First-principles data

barium calcium telluride Ba5CaTe6 in No. 12, (131)-oriented surface, outermost layer Te, subsurface Ba5CaTe4 / r²SCAN+rVV10 / Δz of surface Te (positive away from the slab center): -0.06 angstrom
titanium iridium phosphide TiIrP in No. 62, (001)-oriented surface, outermost layer Ti, subsurface P / DFT-r2SCAN / Δz of surface Ti (positive away from the slab center): -0.15 angstrom